Computed values

O vacancy with added H near the amorphous Al$_2$O$_3$/amorphous InGa$_3$Zn$_2$O$_8$ interface (depth in a-Al$_2$O$_3$ = 1.2 Å, relative to interface 1) was studied in r2SCAN meta-GGA (remark: one site in one model; one charge is only metastable; the same calculation in HSE06 missed its lab check), where its +1/0 CTL referenced to the VBM of amorphous InGa$_3$Zn$_2$O$_8$ equals 3.74 eV, its +1/-1 CTL referenced to the VBM of amorphous InGa$_3$Zn$_2$O$_8$ equals 3.16 eV and its 0/-1 CTL referenced to the VBM of amorphous InGa$_3$Zn$_2$O$_8$ equals 2.57 eV.